formula  space group  case  theory  remark  result
orthorhombic Nb6VAl  Cmmm, No. 65  -  PET-MAD-S 1.6 (machine-learned potential)  -  G_VRH 49.03 GPa; aggregate Young's modulus Y (VRH) 131.4 GPa; Poisson's ratio (Voigt–Reuss–Hill average) 0.341; longitudinal sound speed in the polycrystalline material 5.157 km/s; transverse elastic wave velocity in the polycrystal 2.536 km/s; ΘD (elastic) 327.8 K
monoclinic RhPt5  C2/m, No. 12  -  r²SCAN  without LO-TO splitting  top zone-centre optical mode 205 cm-1
tetragonal Ag2HgSiS4  I-42m, No. 121  -  PET-OMat-S (machine-learned potential)  -  G_VRH 18.84 GPa; aggregate Young's modulus Y (VRH) 50.74 GPa; elastic constant C11 70.58 GPa; elastic constant C12 47.72 GPa; elastic constant C13 46.59 GPa; elastic constant C33 72.99 GPa
orthorhombic BaGa2Te4  Cccm, No. 66  on the lattice of SrGa2Te4  PET-OMat-S (machine-learned potential)  without LO-TO splitting  top zone-centre optical mode 228 cm-1
tetragonal LaTiBN  P4/nmm, No. 129  -  LDA  -  electronic DOS in a window of about ±0.2 eV centered on the Fermi energy 1.084 states/eV per atom; maximum atom-resolved spin moment 0.000 μB
orthorhombic Mg3ZnO4  Cmmm, No. 65  +1.2% biaxial strain in the (001) plane  HSE  -  computed direct gap Eg,dir 5.197 eV
monoclinic BaAg2SiSTe3  Cm, No. 8  -  HSE  -  wavenumber of the lowest-lying optical phonon at the Brillouin zone centre (negative if imaginary) 18.57 cm-1
trigonal InSnSb  P3m1, No. 156  -  HSE  -  wavenumber of the lowest-lying optical phonon at the Brillouin zone centre (negative if imaginary) 71.60 cm-1